Simulation summary

the reaction (CH3)3CNH2* → CH3C(CH2)(CH3)NH2* + H* on Mo(110) precovered with 10.7 CO per nm², 1.12 nm² cell; rev-vdW-DF2 (remark: this method missed its lab check on clean surfaces' barriers; it binds differently on the clean surface); difference in gas-referenced transition-state energy between the covered and clean surfaces (covered − clean) 1.00 eV
reaction Cu(iPr-amd)* + H* → Cu* + HiPr-amd* on Al-terminated θ-CuAl2(001) precovered with 16.4 H per nm², 1.83 nm² cell, HiPr-amd: N,N'-diisopropylacetamidine, iPr-amd: N,N'-diisopropylacetamidinate; r²SCAN+rVV10//rev-vdW-DF2 (remark: the same calculation in rev-vdW-DF2 missed its lab check on clean surfaces' barriers; the barrier may be too high, as the path starts above the reactants' lowest state; the surface itself rearranges; the layer rearranges into a higher form than its reference, and a lower one may exist; may include a further rebuilding of the surface; the clean surface's value is doubtful; the barrier may be too low, as DFT didn't follow the whole path; the clean surface's cell may differ in width); difference in gas-referenced transition-state energy between the covered and clean surfaces (covered − clean) 0.65 eV